## I⁺ fragment ion production via e⁻ + ReI<sub>3</sub> → ReI<sub>2</sub> + I⁺ + 2e⁻ in the gas phase
r2SCAN-D4//ωB97X-D3(BJ) results
remark: not checked against measurements; includes a large, rough spin-orbit shift
reaction threshold energy from thermochemistry at 0 K: 12.70 eV